Computed values

TiN(111) with a complete O monolayer at the would-be N positions and 1/3 ML of H bound to O, surface Ti atom (bonded to 3 O, and to O and N of the adsorbate; 0.8 Å above the adsorbate-free surface's top heavy atom) beside intact adsorbed NO, adsorbed at an areal density of 1.08/nm²
functional: RPBE ΔSCF on r2SCAN+rVV10 geometries
remark: its lab check passed, but had no case like this; an idealized termination; its calibration, in a metal, may not carry over; a bond of the surface opens
E<sub>B</sub>(Ti 2p3/2) (E<sub>F</sub> = 0, calibrated to one experimental line): 455.93 eV

bare TiO<sub>2</sub> anatase (101) surface, surface Ti atom (bonded to 5 O, and to Cl of the adsorbate; 0.8 Å below the adsorbate-free surface's top heavy atom) beside the adsorbed product of the step MoO2Cl2 → MoO2Cl* + Cl*, adsorbed at an areal density of 0.86/nm²
functional: HSE06 ΔSCF on r2SCAN+rVV10 geometries
remark: its lab check passed, but had no case like this; its calibration, in a metal, may not carry over; the product may have lower forms; less sure for a transition metal in a compound
Ti 2p3/2 core-electron binding energy (CEBE) from the adsorbate-free substrate's vacuum level on a scale anchored to one measured line: 463.46 eV

clean C54-TiSi<sub>2</sub>(001) slab, surface Ti atom (bonded to 7 Si, and to Cl of the adsorbate; 0.1 Å above the adsorbate-free surface's top heavy atom) beside reacted AlMe2Cl (inserted into a surface bond), adsorbed at an areal density of 0.64/nm²
functional: r2SCAN ΔSCF on r2SCAN+rVV10 geometries
remark: its lab check passed, but had no case like this; the thin slab distorts; the surface is metastable, as it has a lower form; its calibration, in a metal, may not carry over; other products may be lower
E<sub>B</sub>(Ti 2p3/2) (E<sub>F</sub> = 0, calibrated to one experimental line): 454.04 eV

TiN(001)/a-HfO<sub>2</sub>/TiN(001) stack, Ti atom (bonded to 1 O at 1.89 Å and 5 N at 2.05 to 2.16 Å; bonded to the added O; in the electrode's outer plane) at interstitial O (1.7 Å into the amorphous HfO2 from the electrode's outer plane) in a stack
functional: r2SCAN ΔSCF
remark: atoms' shifts narrowly missed their lab check; one small model of the interface; the stack has a lower, rebuilt form; includes a wider rearrangement of the stack; atoms move off their sites
E<sub>B</sub>(Ti 2p3/2) relative to E<sub>F</sub>, calibrated to one measured peak: 455.34 eV
Ti 2p core-level shift relative to the mean binding energy inside the defect-free electrode: 0.16 eV

monoclinic ZrO2(010) between TiN(001) electrodes with 5.5 more O per nm², Ti atom (bonded to 1 O at 1.85 Å and 5 N at 2.11 to 2.34 Å; 2.0 Å from the defect's centre; in the electrode's outer plane) at an O vacancy (2.0 Å into the monoclinic ZrO2(010) from the electrode's outer plane) in a stack
functional: r2SCAN ΔSCF
remark: atoms' shifts narrowly missed their lab check; one small model of the interface; includes a wider rearrangement of the stack; atoms move off their sites; the defect has rebonded away from its first site
E<sub>B</sub>(Ti 2p3/2) relative to E<sub>F</sub>, calibrated to one measured peak: 456.07 eV
Ti 2p core-level shift relative to the mean binding energy inside the defect-free electrode: 1.03 eV

MIM capacitor with TiN(001) electrodes, amorphous HfO<sub>2</sub> and amorphous SiO<sub>2</sub> dielectrics and 1.7 added O per nm², added Ti atom (bonded to 5 O at 1.92 to 2.14 Å and 1 N at 2.00 Å; 2.1 Å into the amorphous HfO2 from the electrode's outer plane) at Ti on Hf's site (2.1 Å into the amorphous HfO2 from the electrode's outer plane) in a stack
functional: PBEsol ΔSCF on r2SCAN geometries
remark: atoms' shifts narrowly missed their lab check; one small model of the interface; includes a wider rearrangement of the stack; a final state screened by an electron from the metal, up to 1 eV under the poorly screened one
E<sub>B</sub>(Ti 2p3/2) relative to E<sub>F</sub>, calibrated to one measured peak: 456.32 eV
Ti 2p core-level shift relative to the mean binding energy inside the defect-free electrode: 0.75 eV
titanium 2p chemical shift excluding final-state screening, referred to the average photoemission line inside the electrode when the defect is not present: 1.06 eV
Ti 2p CLS, final-state part (ref. electrode interior mean, no defect): -0.31 eV